{"compound": "thermal atomic layer deposition of Ru on Ru(0001) from RuO4 and HCOOH, with RuO4 dosed first", "system": "doses: 10 Pa for 2 s then 100 Pa for 10 s, with 5 s purges", "method": "a mean-field microkinetic model on rev-vdW-DF2 (worse than guessing on published processes)", "remark": "this model missed its lab check; no growth of Ru; that may be false, as this functional puts deposition too far uphill", "net Ru growth per cycle at 200 °C [atoms/nm²]": 0.12}
{"compound": "monoclinic P21/c ZrO2 with Si replacing 12.5% of the cations, the Si filling neighbouring cation planes one after another, normal to the polar phase's c axis", "system": "σ = 0, Zr28Si4O64 supercell", "method": "LDA", "remark": "not checked against measurements; the monoclinic phase is strongly distorted", "mean optical dielectric constant": 5.09}
{"compound": "amorphous InGaZnO4", "system": "O atom (bonded to 2 Ga and 1 Zn; to 1 In, 2 Ga and 1 Zn without the defect; 3.83 Å from the defect) at interstitial H (charge -1; as a hydroxyl; nearest metals Ga at 2.4 Å, Ga at 2.5 Å, Zn at 2.8 Å, Ga at 2.9 Å and Ga at 3.1 Å)", "method": "HSE06 on r2SCAN geometries", "remark": "such values missed their lab check; a learned potential made the glass; metals trap two of the electrons, and in HSE06 such forms are almost never as stable as charge +1", "¹⁷O quadrupole coupling constant (C_Q) [MHz]": 5.30}
{"compound": "atomic H adsorbed on α-cristobalite SiO2(101) with 4.9 OCH3 per nm²", "system": "adsorbate density 0.61 nm^-2", "method": "ωB97M-V//r2SCAN+rVV10", "remark": "not checked against measurements; at best metastable, as a reacted form is lower in r2SCAN+rVV10", "adsorbate binding energy E_b (more negative = stronger binding) [eV]": 0.06, "adsorption energy referenced to half a gas-phase H2 molecule [eV]": 2.41}
{"compound": "dimerized Si(100)-(2×1) slab with one Si–OH and one Si–H bond per dimer (all Si–OH on the same side of the row)", "system": "band of the Hf-O stretch of O bonded to Hf and Si (mixed with the motion of the slab's own bonds; Si-O stretch of O bonded to Hf and Si; one mode per cell) at the reacting site after the step O-H* + HfCl4 → O-HfCl3* + HCl, slab model with a cell area of 1.2 nm²", "method": "r2SCAN+rVV10", "remark": "the product may have lower forms; less sure, as it couples to atoms that were held", "assigned motion's contribution to the vibrational band [%]": 42}
{"compound": "amorphous phase of In-Ga-Zn-O with 1:1:4 cation stoichiometry", "system": "O atom (bonded to 3 In and 1 Zn; 2.84 Å from the defect) at an O vacancy (charge +2; the missing O was bonded to 1 In, 1 Ga and 2 Zn; nearest metals Zn at 1.7 Å, Zn at 2.1 Å, Ga at 2.3 Å, In at 2.7 Å and Zn at 3.1 Å)", "method": "r2SCAN", "remark": "such values missed their lab check; a learned potential made the glass", "¹⁷O quadrupole coupling constant (C_Q) [MHz]": 2.20, "asymmetry parameter η of the electric field gradient tensor": 0.64}
{"compound": "transition state of the gas-phase reaction Hf(CH3)2Cp2 + cyclo[CH2SiH2CH2SiH2] → Hf(CH2SiH2CH2SiH2(cyclo[CHCHCHCHCH]))(CH3)2Cp", "system": "singlet path; second reactant: a molecular model of a carbosilane ring of two Si; surface modeled: a low-k organosilicate", "method": "ωB97X-D3(BJ)", "remark": "another of the model's groups binds in the highest saddle, which may lie too low", "d(Si–C) of the forming bond [Å]": 2.39, "Mayer bond order between the bond-forming Si and C atoms": 0.30}
{"compound": "BiPh3 adsorbed on hydroxylated α-Al2O3(0001), with 15.3 bridging OH per nm²", "system": "coverage 0.73 per nm², intact", "method": "r2SCAN+rVV10", "remark": "not checked against measurements", "adsorbate binding energy E_b (more negative = stronger binding) [eV]": -1.14}
{"compound": "aqueous cleavage of the Si-O bond of SiF2-O in the ring SiF2O(SiH2O)3 (a cluster model of SiO2) by acid hydrolysis with H3O⁺", "system": "microsolvated by 3 extra waters, 1 mol/L etchant, associative route", "method": "B3LYP-D4/C-PCM", "remark": "this method missed its lab check; probably too high, as the hydronium must stay beside the bond", "Gibbs free energy increase at 25 °C between the two points that define the ωB97M-V barrier [kJ mol⁻¹]": 81.1}
{"compound": "bare Mo(110)", "system": "inhibitor layer of N,N-dimethylaniline (bound by PhNMe2 → C8H10N* + ½ H2), 1.54 nm² cell", "method": "optB88-vdW//r2SCAN+rVV10", "remark": "r2SCAN+rVV10 missed its lab check on layers' densities and losses", "mean reaction energy of the molecules added between 0 and 0.7 per nm² [eV]": -2.99, "mean reaction energy of the molecules added between 0.7 and 1.3 per nm² [eV]": -2.65, "mean reaction energy of the molecules added between 1.3 and 2 per nm² [eV]": -2.08}
{"compound": "beta-Si3N4", "space_group": "P63/m", "system": "C on N's site next to Ge on Si's site, charge 0, spin 1/2, on the N site with 3 Si at a mean 1.73 Å, about Cs symmetry, nucleus: Si with 4 N at 1.72 to 1.75 Å, 3.45 Å from the atom with the most spin, mean of 2 alike", "method": "HSE06", "Voronoi spin population of the atom [electrons]": 0.000}
{"compound": "amorphous TiO2 with 4.1 OH per nm²", "system": "reaction C2H5O* + H2 → EtOH + H* at a full inhibitor layer of ethanol (bound by EtOH + OH* → C2H5O* + H2O; 4.1 per nm²), 1.46 nm² cell, gas at 10 Pa", "method": "transition-state theory on ωB97M-V//r2SCAN+rVV10", "remark": "r2SCAN+rVV10 missed its lab check on layers' densities and losses; one patch of a glass that a learned potential made", "Arrhenius E_a of the reaction from the adsorbed state at 250 °C [eV]": 1.45, "log10 of the first-order rate constant for reaction of the adsorbed species, in s⁻¹, at 250 °C": -4.0, "log10 of the reverse rate constant in s⁻¹ at 250 °C": 9.5, "log10 of the probability of reaction per gas-surface collision at 250 °C": -16.5}
{"compound": "CH* on CHC-precovered Rh(111), 4.0 CHC nm⁻²", "system": "periodic surface cell of 1.01 square nanometres", "method": "rev-vdW-DF2", "remark": "the surface itself rearranges", "adsorbate net charge from Bader charge analysis [e]": -0.27, "adsorption-induced work function change [eV]": -0.08, "highest-frequency harmonic mode of the adsorbate [1/cm]": 2954}
{"compound": "clean (111) surface of copper", "system": "reaction C2H5* + H2O → C2H6 + OH* at a full inhibitor layer of iodoethane (bound by EtI → C2H5* + I*; 2.7 per nm²), 1.48 nm² periodic slab model", "method": "r2SCAN+rVV10", "H–C separation at the saddle point for the bond that forms [Å]": 1.54, "O–H separation at the saddle point for the bond that breaks [Å]": 1.12, "smallest of the 3 scissile carbon–copper bond distances at the transition state [Å]": 2.21, "longest of the 3 scissile C–Cu bond lengths in the TS geometry [Å]": 3.14, "minimum possible magnitude of the transition state's imaginary frequency [1/cm]": 693, "zero-point correction to the TS energy referenced to the separated reactants [eV]": -0.03}
{"compound": "BPSG dielectric containing three boron and two phosphorus atoms per 14 silicon atoms (represented by Si28B6P4O75)", "system": "one Xe atom, min.-energy site, 1 cell, d(center–nearest atom) = 2.86 Å in pristine glass, min. contact d(Xe···O) = 3.22 Å", "method": "r2SCAN+rVV10", "remark": "not checked against measurements; the glass is a bond-switching model", "energy of solution from the gas phase (negative if energetically favourable) [eV]": -0.02, "ΔZPE of dissolution [eV]": 0.01}
{"compound": "F_O in a-Ga2O3", "system": "O site originally coordinated by three Ga atoms at 1.82, 1.84 and 1.89 Å", "method": "HSE06 (relaxed in HSE06)", "remark": "a learned potential made the glass; not checked against measurements; one site in one model", "energy of the oxygen vacancy filling reaction with half a molecule of F2 (defect charge 0 unfilled and +1 filled, Fermi level at the conduction band minimum, negative if favoured) [eV]": -3.38, "energy of the oxygen vacancy filling reaction with half a molecule of F2 (defect charge +2 unfilled and +1 filled, Fermi level at the conduction band minimum, negative if favoured) [eV]": -4.70}